First-principles data

When AuCrS2 (R-3m) is calculated with PBE, the mass density is 6.78 g/cm³, the signed distance to the hull of all other phases (positive above) is -20 meV/atom and the atomisation energy per atom is 3.85 eV atom⁻¹.

When WMo2B3 (Cmcm) is calculated with PBE, the mass density is 10.83 g/cm³, the signed distance to the hull of all other phases (positive above) is 6 meV/atom, the atomisation energy per atom is 7.09 eV atom⁻¹ and the density of states at the Fermi energy is 0.45 per eV per atom.

When Ni4Hf4S11 (P-3m1) is calculated with r2SCAN, the mass density is 5.59 g/cm³, the signed distance to the hull of all other phases (positive above) is 47 meV/atom, the atomisation energy per atom is 5.28 eV atom⁻¹ and the density of states at the Fermi energy is 0.28 per eV per atom.

We ran r2SCAN+rVV10 on BaSrTcO4 (P4/nmm) and found that its mass density is 6.29 g/cm³, its signed distance to the hull of all other phases (positive above) is 3 meV/atom and its atomisation energy per atom is 5.83 eV atom⁻¹.

When RbMn3CrO8 (P2/m) is calculated with r2SCAN+rVV10, the mass density is 3.77 g/cm³, the signed distance to the hull of all other phases (positive above) is 49 meV/atom and the atomisation energy per atom is 5.08 eV atom⁻¹.

We ran r2SCAN on Li3Ru4Rh2Si3 (I4/mmm) and found that its mass density is 8.29 g/cm³, its atomisation energy per atom is 5.09 eV atom⁻¹ and its density of states at the Fermi energy is 0.74 per eV per atom.

We ran r2SCAN on LiRhO2 (Fd-3m) and found that its mass density is 6.18 g/cm³, its signed distance to the hull of all other phases (positive above) is 8 meV/atom and its atomisation energy per atom is 4.59 eV atom⁻¹.

When CaYAlO4 (I4mm) is calculated with PBE, the mass density is 4.56 g/cm³, the signed distance to the hull of all other phases (positive above) is 47 meV/atom and the atomisation energy per atom is 6.32 eV atom⁻¹.

We ran r2SCAN+rVV10 on U2CN (I4_1/amd) and found that its mass density is 13.88 g/cm³, its signed distance to the hull of all other phases (positive above) is 17 meV/atom, its atomisation energy per atom is 7.02 eV atom⁻¹ and its density of states at the Fermi energy is 0.95 per eV per atom.

When CsInSn2Te6 (P1) is calculated with r2SCAN+rVV10, the mass density is 5.28 g/cm³, the signed distance to the hull of all other phases (positive above) is 8 meV/atom and the atomisation energy per atom is 3.02 eV atom⁻¹.

When TiVB4 (R-3m) is calculated with r2SCAN, the mass density is 4.67 g/cm³, the signed distance to the hull of all other phases (positive above) is 58 meV/atom, the atomisation energy per atom is 6.57 eV atom⁻¹ and the density of states at the Fermi energy is 0.16 per eV per atom.

When KLaSiS4 (P2_1/m) is calculated with r2SCAN, the mass density is 3.04 g/cm³, the signed distance to the hull of all other phases (positive above) is -47 meV/atom and the atomisation energy per atom is 4.74 eV atom⁻¹. In the lab, KLaSiS4 (monoclinic) shows a density of 3.127 g/cm³ (single crystal, from X-ray cell).

We ran PBE on aragonite-type BaCO3 and found that its mass density is 4.11 g/cm³, its signed distance to the hull of all other phases (positive above) is 26 meV/atom and its atomisation energy per atom is 6.09 eV atom⁻¹. In the lab, it shows a density of 4.308 g/cm³ (witherite, calculated from unit cell).

When PdPtTeO6 (P312) is calculated with r2SCAN, the mass density is 8.12 g/cm³ and the atomisation energy per atom is 3.97 eV atom⁻¹.

We ran PBE on Ta3Os (Pm-3n) and found that its mass density is 17.67 g/cm³, its signed distance to the hull of all other phases (positive above) is -125 meV/atom, its atomisation energy per atom is 8.53 eV atom⁻¹ and its density of states at the Fermi energy is 0.65 per eV per atom.

We ran r2SCAN on Mn3NiPt2Sb3 (Imm2) and found that its mass density is 9.50 g/cm³, its signed distance to the hull of all other phases (positive above) is 8 meV/atom, its atomisation energy per atom is 4.23 eV atom⁻¹ and its density of states at the Fermi energy is 0.29 per eV per atom.

We ran r2SCAN+rVV10 on RbTlSe2 (I4/mcm) and found that its mass density is 6.10 g/cm³ and its atomisation energy per atom is 2.96 eV atom⁻¹.

When Na3PaSe4 (P2/c) is calculated with r2SCAN+rVV10, the mass density is 5.00 g/cm³, the signed distance to the hull of all other phases (positive above) is -84 meV/atom and the atomisation energy per atom is 4.16 eV atom⁻¹.

We ran r2SCAN on Si7O2N7H3 (P1) and found that its mass density is 2.41 g/cm³ and its atomisation energy per atom is 5.46 eV atom⁻¹.

When Cs3Au3As2 (R-3m) is calculated with r2SCAN, the mass density is 6.98 g/cm³, the signed distance to the hull of all other phases (positive above) is -57 meV/atom and the atomisation energy per atom is 2.87 eV atom⁻¹.

When NaTbHf2O6 (Imm2) is calculated with r2SCAN, the mass density is 8.25 g/cm³ and the signed distance to the hull of all other phases (positive above) is 43 meV/atom.

We ran r2SCAN on YbO (Fm-3m) and found that its mass density is 11.59 g/cm³, its atomisation energy per atom is 5.62 eV atom⁻¹ and its density of states at the Fermi energy is 0.531 per eV per atom.

We ran r2SCAN on HfPdGe (P63mc) and found that its mass density is 11.35 g/cm³, its signed distance to the hull of all other phases (positive above) is 83 meV/atom, its atomisation energy per atom is 5.56 eV atom⁻¹ and its density of states at the Fermi energy is 0.24 per eV per atom.

When Rb2LiLuCl6 (Fm-3m) is calculated with PBE, the mass density is 3.35 g/cm³, the signed distance to the hull of all other phases (positive above) is 5 meV/atom and the atomisation energy per atom is 3.72 eV atom⁻¹.

We ran PBE on Y3Ni4B4C3 (I4/mmm) and found that its mass density is 5.94 g/cm³, its signed distance to the hull of all other phases (positive above) is 0 meV/atom, its atomisation energy per atom is 6.25 eV atom⁻¹ and its density of states at the Fermi energy is 0.31 per eV per atom.

We ran PBE on scheelite-type ErVO4 and found that its mass density is 6.62 g/cm³ and its signed distance to the hull of all other phases (positive above) is 47 meV/atom.

We ran r2SCAN+rVV10 on Ni2O(OH)3 (Cm) and found that its mass density is 4.48 g/cm³, its signed distance to the hull of all other phases (positive above) is 41 meV/atom, its atomisation energy per atom is 4.22 eV atom⁻¹ and its density of states at the Fermi energy is 0.20 per eV per atom.

We ran r2SCAN on Pd3Sn7Sb2 (P-3m1) and found that its mass density is 7.86 g/cm³, its signed distance to the hull of all other phases (positive above) is 35 meV/atom, its atomisation energy per atom is 3.57 eV atom⁻¹ and its density of states at the Fermi energy is 0.41 per eV per atom.

We ran r2SCAN on YRhPb (P-62m) and found that its mass density is 10.14 g/cm³, its signed distance to the hull of all other phases (positive above) is -88 meV/atom, its atomisation energy per atom is 4.88 eV atom⁻¹ and its density of states at the Fermi energy is 0.57 per eV per atom.

When Cs4Fe2S5 (P-1) is calculated with r2SCAN+rVV10, the mass density is 3.67 g/cm³, the signed distance to the hull of all other phases (positive above) is 24 meV/atom and the atomisation energy per atom is 3.74 eV atom⁻¹.

We ran r2SCAN on RbFe2SeS2 (Cmcm) and found that its mass density is 3.74 g/cm³, its signed distance to the hull of all other phases (positive above) is 6 meV/atom and its atomisation energy per atom is 3.97 eV atom⁻¹.

When NaMn3O6 (Cmmm) is calculated with r2SCAN, the mass density is 4.71 g/cm³ and the atomisation energy per atom is 4.72 eV atom⁻¹.